α-cristobalite SiO2(101) with 4.9 single silanols per nm², etch step (*O)3GeF + HF(g) + H2O(g) → (*O)2GeF2 + *OH + H2O(g) (HF breaking the Ge-O back bond, with H2O as the proton's relay; Ge in place of the reacting Si atom), 1.63 nm² cell by r²SCAN+rVV10 (remark: the saddle covers only a later part of the step; so low a frequency is only rough) -> TS imaginary frequency (lower bound) 81 cm-1